Q: What does r2SCAN+rVV10 give for the Ta6CrRu(100) surface [#139] (t_film = 8.9 Å)?
A: The surface energy is 3.17 J/m2.

Task: estimate the r2SCAN result for OsInO4 [P21/c].
Answer: reflectance at 589 nm 22.59 %, refractive index at 589 nm 2.802, extinction coefficient at 589 nm 0.149, refractive index at 193 nm 2.007 and extinction coefficient at 193 nm 1.170

Task: estimate the HSE12s result for the NiAl12(001) surface [#204] (t_film = 7.5 Å).
Answer: work function 4.04 eV

Task: estimate the HSE06 result for Ca2Ir3NiGe4 [#21].
Answer: density of states within about 0.4 eV of the Fermi level 0.431 states/eV per atom

Task: estimate the PBEsol result for ordered Mg0.5Zn0.25Hg0.25SiAs2 [#6].
Answer: formation energy -0.09 eV/atom

Q: What does HSE06 give for Bi2S2Te [#69]?
A: The density of states within about 0.4 eV of the Fermi level is 0.407 states/eV per atom.

Q: What does SOGGA give for gold replacing zinc (AuZn) in Hf2PdZnGe2 [#26] (substituted fraction x = 1/4)?
A: The density of states within about 0.4 eV of the Fermi level is 0.467 states/eV per atom.

Task: estimate the HISS result for the Hf2N2Se(11-20) surface [#194] (t_film = 7.2 Å).
Answer: theoretical band gap 2.84 eV

Task: estimate the r2SCAN+rVV10 result for lithium replacing hafnium (LiHf) in Hf2Si [#140] (substituted fraction x = 1/16) (remark: doubtful: it includes the strain energy of another functional's geometry).
Answer: substitution energy 2.68 eV

Task: estimate the optB88-vdW result for neutral antisite zirconium on the palladium sublattice (ZrPd) in Zr2Nb2Pd [#139] (periodic cell with 25 atoms).
Answer: density of states within about 0.4 eV of the Fermi level 1.081 states/eV per atom

Q: What does LDA give for silver replacing tin (AgSn) in SnZrCl6 [#148] (substituted fraction x = 1/4) (remark: doubtful: it includes the strain energy of another functional's geometry)?
A: The substitution energy is 2.28 eV.

Task: estimate the PBEsol result for Sn3Ge3STe5 [P1].
Answer: lattice constant a 4.249 Å, lattice constant b 7.482 Å and lattice constant c 11.26 Å

Q: What does PBEsol give for Sr2MnPt3Si4 [P-4m2]?
A: The lattice constant a is 4.200 Å and the lattice constant c is 10.09 Å.

Q: What does r2SCAN+rVV10 give for arsenic replacing carbon (AsC) in H3Sn2PCO3Cl2 [#2] (substituted fraction x = 1/4)?
A: The substitution energy is 3.48 eV.

Task: estimate the r2SCAN+D3(BJ) result for a neutral tellurium-site vacancy (VTe) in Cu2Te [#12] (periodic cell with 24 atoms).
Answer: density of states within about 0.4 eV of the Fermi level 0.275 states/eV per atom

Task: estimate the HLE17 result for the (100) surface of SrHfIr2Al [I-4m2] (4.2 Å film).
Answer: density of states within about 0.2 eV of the Fermi level 0.852 states/eV per atom

Q: What does N12 give for tungsten replacing chromium (WCr) in CrMnRh4Al2 [#123] (substituted fraction x = 1/4) (remark: doubtful: it includes the strain energy of another functional's geometry)?
A: The substitution energy is 0.26 eV.

Q: What does vdW-DF-cx give for the Ir4Ni(100) surface [#87] (t_film = 8.9 Å) (remark: doubtful: it includes the strain energy of another functional's geometry)?
A: The surface energy is 3.73 J/m2.

Q: What does r2SCAN give for the (100) surface of K4H3F [I4/mmm] (13.7 Å film)?
A: The ionization energy is 3.95 eV.

Task: estimate the r2SCAN result for the Ti2V2Ir(110) surface [#139] (t_film = 6.4 Å).
Answer: work function 4.50 eV

Q: What does LDA give for a neutral C vacancy (site 5 of 5) in NbSi4C5 [P3m1] (70-atom cell)?
A: The density of states within about 0.4 eV of the Fermi level is 0.279 states/eV per atom.

Task: estimate the N12-SX result for the SrCu3(11-20) surface [#166] (t_film = 6.2 Å).
Answer: density of states within about 0.2 eV of the Fermi level 0.316 states/eV per atom

Q: What does LDA give for neutral interstitial scandium (Sc_i) in Sc5In2Al [#139] (supercell size: 32 atoms, reference: pure elements) (remark: doubtful: it includes the strain energy of another functional's geometry)?
A: The formation energy is 0.95 eV.

Task: estimate the PBEsol result for a neutral aluminum-site vacancy (VAl) (next to 1 As and 3 P) in Ga2AlPAs2 [#156] (supercell size: 48 atoms, reference: pure elements) (remark: doubtful).
Answer: formation energy 4.29 eV